Computed values

Crystal	Symmetry	System	Method	Remark	Result
o-Hf0.5Zr0.5O2(100)/a-SiO2 heterostructure	-	O atom (bonded to 2 Hf at 2.07 to 2.39 Å and 2 Zr at 2.21 to 2.26 Å; 2.3 Å from the defect's centre; 5.4 Å into the orthorhombic Hf0.5Zr0.5O2 from the interface) at an O vacancy (charge +2; 4.5 Å into the orthorhombic Hf0.5Zr0.5O2 from the interface) in a stack	r²SCAN ΔSCF on HSE06 geometries	atoms' shifts narrowly missed their lab check; one small model of the interface; the alloy is an ordered stand-in	O 1s core-level binding energy shift, referenced to the mean line inside orthorhombic Hf0.5Zr0.5O2 without the defect 0.62 eV
amorphous In-Ga oxide (In:Ga = 2:1)	-	O atom (neighbours Ga at 1.82 Å (which has 4 O), In at 2.04 Å (5 O), In at 2.19 Å (6 O)), defect-free, quenched sample 4	r²SCAN ΔSCF	not checked against measurements; a learned potential made the glass	O 1s BE shift vs. mean O BE of the defect-free film -0.37 eV
TiN(111), with a full layer of NH in the places of the next N	-	O atom (bonded to Ru, and to Ti of the surface; one of 2 alike) of intact adsorbed RuO4, coverage 1.08 per nm²	RPBE ΔSCF on r²SCAN+rVV10 geometries	not checked against measurements; an idealized termination; a bond of the surface opens	ΔBE(O 1s) vs. O bonded to Ru in RuO4(g) (adsorbate-free surface work function Φ added) -7.13 eV
a-HfO2 on a-In3GaZn2O8	-	O atom (bonded to 1 Al at 1.88 Å, 1 Zn at 1.94 Å and 1 In at 2.11 Å; bonded to the added Al; 1.3 Å into the amorphous In3GaZn2O8 from the interface) at Al on In's site with added H (charge +1; 0.6 Å into the amorphous In3GaZn2O8 from the interface) in a stack	PBEsol ΔSCF on HSE06 geometries	atoms' shifts narrowly missed their lab check; one small model of the interface	O 1s binding energy shift with respect to the same atom without the defect -0.19 eV; O 1s chemical shift due to initial-state effects, relative to the same atom in the defect-free system -0.48 eV; contribution of final-state screening to the oxygen 1s XPS shift compared with the same atom without the defect 0.29 eV
a-InZnO (In:Zn = 5:1)	-	O atom (of a hydroxyl; neighbours In at 2.17 Å (which has 5 O), In at 2.30 Å (5 O), In at 2.36 Å (5 O); H at 0.970 Å; 0.97 Å from the defect) at two interstitial H from a split H2 (charge 0; as one H on metal and a hydroxyl; the metals nearest to either H are In at 1.8 Å, Zn at 2.3 Å, Zn at 2.4 Å, In at 2.8 Å and In at 2.8 Å)	r²SCAN ΔSCF	a learned potential made the glass	O 1s BE shift vs. mean O BE of the defect-free film 2.33 eV
bare Cu(111)	-	O atom (bonded to C and Si) of intact adsorbed SiMe(OMe)3, coverage 1.14 per nm²	RPBE ΔSCF on r²SCAN+rVV10 geometries	not checked against measurements; the hole is probably overscreened in this small cell; a charge-transfer final state, so the main line may lie higher	core-level O 1s binding-energy shift (relative to O bonded to C and Si in gaseous SiMe(OMe)3, after adding the adsorbate-free surface's work function) 0.12 eV
adsorbate-free Pt (111) facet	-	O atom (bonded to 3 Pt of the surface) of reacted O3 (split into O2 (on Pt) and O (on Pt)), coverage = 0.94/nm2	RPBE ΔSCF on r²SCAN+rVV10 geometries	not checked against measurements; other products may be lower	O 1s XPS BE shift (ref. O bonded to O in O3 gas, adsorbate-free surface WF added) -6.01 eV
a-GaZnO (Ga:Zn = 1:2)	-	O atom (neighbours Ga at 1.81 Å (which has 4 O), Zn at 1.93 Å (4 O), Ga at 2.21 Å (5 O); 2.85 Å from the defect) at interstitial H (charge -1; as H on metal; nearest metals Zn at 1.6 Å, Zn at 1.7 Å, Ga at 2.7 Å, Zn at 3.0 Å and Ga at 3.5 Å)	r²SCAN ΔSCF	not checked against measurements; a learned potential made the glass; usually not the lowest form at this charge; includes a lasting rearrangement of the glass; without the cell's charged background, about 0.2 eV higher per unit of positive charge	O 1s BE shift vs. mean O BE of the defect-free film -0.89 eV
monoclinic HfO2	P21/c	interstitial Cu paired with Al incorporated on the Hf sublattice (Cu_i–Al_Hf), charge -2, atom: O with 1 Al at 1.87 Å, 1 Cu at 2.01 Å and 2 Hf at 2.13 to 2.16 Å, 1.9 Å from the defect	HSE06 ΔSCF on r²SCAN geometries	such values missed their lab check	O 1s BE shift referenced to the same crystallographic site in the pristine host -0.64 eV; O 1s binding energy minus its site-averaged value in the defect-free lattice -0.90 eV
Al2O3-covered GaN(0001)	-	O atom (bonded to 3 Al at 1.85 to 1.89 Å; 2.8 Å from the defect's centre; 3.5 Å into the amorphous Al2O3 from the interface at the N face (000-1) of GaN) at interstitial H (charge +1; 5.3 Å into the amorphous Al2O3 from the interface at the N face (000-1) of GaN) in a stack	r²SCAN ΔSCF on HSE06 geometries	atoms' shifts narrowly missed their lab check; one small model of the interface; the glass has partly ordered; includes a wider rearrangement of the stack	O 1s core-electron binding energy shift (ΔCEBE), zeroed at the interior average of the amorphous Al2O3 film without the defect 0.68 eV
C-type Sc2O3	-	Zr incorporated on the Sc sublattice paired with Al incorporated on the Sc sublattice (Zr_Sc–Al_Sc), charge -1, on the Sc site with 6 O at 2.12 Å and the Sc site with 6 O at 2.08 to 2.16 Å, atom: O with 1 Al at 1.99 Å, 2 Sc at 2.12 to 2.18 Å and 1 Zr at 2.22 Å, 2.0 Å from the defect	r²SCAN ΔSCF	such values missed their lab check	O 1s core-level binding energy shift from the defect-free crystal -0.17 eV; initial-state contribution to the O 1s core-level shift relative to the perfect crystal -0.20 eV; ΔE_B(O 1s) due to final-state effects (vs. the pristine host) 0.03 eV
amorphous indium gallium zinc oxide with an atomic ratio of In:Ga:Zn = 3:1:1	-	O atom (neighbours In at 2.08 Å (which has 4 O), In at 2.26 Å (4 O), In at 2.26 Å (6 O); 2.29 Å from the defect) at an O vacancy (charge 0; the missing O was bonded to 4 In; nearest metals In at 1.8 Å, In at 1.9 Å, In at 2.3 Å, In at 2.8 Å and Zn at 3.8 Å)	LAK ΔSCF on r²SCAN geometries	not checked against measurements; a learned potential made the glass; the structure isn't a minimum in HSE06; includes a lasting rearrangement of the glass	O 1s BE shift vs. mean O BE of the defect-free film -0.63 eV
amorphous indium gallium zinc oxide with an atomic ratio of In:Ga:Zn = 2:1:3	-	O atom (of a hydroxyl; neighbours Zn at 2.06 Å (which has 4 O), Zn at 2.07 Å (4 O), In at 2.27 Å (5 O); H at 0.967 Å; 0.97 Å from the defect) at an O vacancy holding two H (charge +2; as one H on metal and a hydroxyl; the missing O was bonded to 3 In and 1 Zn; nearest metals In at 2.1 Å, In at 2.1 Å, Zn at 2.5 Å, In at 2.6 Å and Zn at 3.2 Å)	LAK ΔSCF on r²SCAN geometries	a learned potential made the glass; without the cell's charged background, about 0.2 eV higher per unit of positive charge	O 1s BE shift vs. mean O BE of the defect-free film 2.05 eV
a-HfO2 on a-InGaZn4O7	-	O atom (bonded to 1 H at 0.98 Å, 1 Ga at 1.99 Å and 1 In at 2.18 Å; bonded to the added H; 5.4 Å into the amorphous InGaZn4O7 from the interface) at Si on Zn's site with added H (charge +3; 3.7 Å into the amorphous InGaZn4O7 from the interface) in a stack	r²SCAN ΔSCF on HSE06 geometries	atoms' shifts narrowly missed their lab check; one small model of the interface; includes a wider rearrangement of the stack	O 1s binding energy shift with respect to the same atom without the defect 2.51 eV
amorphous indium gallium zinc oxide with an atomic ratio of In:Ga:Zn = 2:1:1	-	O atom (of those within 4 Å) whose 1s level changes most at an O vacancy (charge 0)	HSE06 ΔSCF on r²SCAN geometries	not checked against measurements; a learned potential made the glass; some sites may ionize in a larger cell; some sites include a lasting rearrangement of the glass	mean O 1s core-level binding-energy shift over the 3 sites bonded to 3 In (relative to the O mean in the defect-free film) -0.32 eV; mean core-level binding-energy shift ΔE_B of O 1s (3 sites bonded to 3 In and 1 Zn, zero at the O average of the defect-free film) -0.12 eV; mean O 1s core-level binding-energy shift over the 3 sites bonded to 4 In (relative to the O mean in the defect-free film) 0.09 eV; average O 1s binding energy shift of the 3 O atoms coordinated by 1 In, 1 Ga and 2 Zn, with respect to the O average in the defect-free film 0.12 eV
amorphous indium gallium zinc oxide with an atomic ratio of In:Ga:Zn = 10:1:1	-	O atom (neighbours Zn at 1.86 Å (which has 4 O), In at 2.08 Å (6 O), In at 2.14 Å (4 O); 2.7 Å from the defect) at an O vacancy (charge 0; the missing O was bonded to 2 In, 1 Ga and 1 Zn; nearest metals In at 1.4 Å, Ga at 1.7 Å, In at 2.5 Å, Zn at 2.6 Å and In at 3.5 Å)	r²SCAN ΔSCF	not checked against measurements; a learned potential made the glass	O 1s BE shift vs. mean O BE of the defect-free film -0.45 eV